Simulation summary

orthorhombic Ga<sub>3</sub>AlAs<sub>2</sub>P<sub>2</sub> in #35 by HISS → theoretical E<sub>g</sub> 2.18 eV
monoclinic Ca<sub>4</sub>P<sub>2</sub>IBr in #10 by LDA (VWN) → directional harmonic mean hole mass ⟨1/m<sub>h</sub>*⟩⁻¹ 0.729 m₀
C49 hafnium disilicide in #63, +1.5% biaxial strain in the (010) plane by LDA (VWN) → density of states within about 0.2 eV of the Fermi energy 0.264 states/eV per atom
orthorhombic intermetallic SrNiAgZn<sub>2</sub> in #63 by r2SCAN+rVV10 → formation energy -0.14 eV/atom
cubic intermetallic BaCoIn<sub>3</sub> in #221 by SevenNet-0 (machine-learned potential) → polycrystalline longitudinal elastic wave velocity v<sub>l</sub> 3.429 km s⁻¹, aggregate shear-wave velocity V<sub>S</sub> 1.558 km s⁻¹, θ<sub>D</sub>^el 175.5 K
trigonal calcium copper zinc phosphide (Ca<sub>3</sub>Cu<sub>2</sub>Zn<sub>2</sub>P<sub>4</sub>) in #164 by HSE → theoretical lowest direct band-gap energy E<sub>dir</sub> 1.110 eV
rhombohedral In<sub>4</sub>GaPAs<sub>4</sub> in #160, +3% biaxial strain in the (0001) plane by HISS → theoretical lowest direct band-gap energy E<sub>dir</sub> 0.644 eV, strain energy per atom 20.93 meV atom⁻¹, ⟨σ<sub>∥</sub>⟩ (tension positive) 4.066 GPa
CsRbNiO2 in Cmcm by r²SCAN (remark: doubtful) → CBM effective mass 5.15 m₀